DFT results

Crystal, Symmetry, System, Functional, Seebeck coefficient at 900 K (doping 1e+18 per cm³) [μV/K], Seebeck coefficient at 900 K (doping 1e+19 per cm³) [μV/K], Seebeck coefficient at 900 K (doping 1e+20 per cm³) [μV/K], Seebeck coefficient at 900 K (doping 1e+21 per cm³) [μV/K]
F11LaZr2, Ibam, n-type carriers, HSE06 + spin-orbit coupling, -773, -574, -376, -176